Calculated properties

formula; symmetry; system; functional; remark; result
h-BN; -; Cu substitutional on B, chemical potentials referenced to the elemental phases; HSE06; not checked against measurements; "formation energy with Fermi level in mid gap 7.88 eV; most stable charge with Fermi level in mid gap 0.00 e; formation energy with Fermi level at valence band top (charge +1) 7.73 eV; formation energy with Fermi level at valence band top (charge 0) 7.88 eV; formation energy with Fermi level at valence band top (charge -1) 10.68 eV; formation energy with Fermi level at valence band top (charge -2) 15.17 eV"
zinc-blende InAs; F-43m; interstitial Fe, with the pure elements as reservoirs; r²SCAN+rVV10 with HSE06 band edges; "a lower state may be missing; not checked against measurements"; "formation energy with Fermi level in mid gap 1.54 eV; most stable charge with Fermi level in mid gap 2 e"